| Crystal | Symmetry | Method | Volume [Å³ per atom] |
|---|---|---|---|
| SnNiLuLi | F-43m | SG4 | 16 |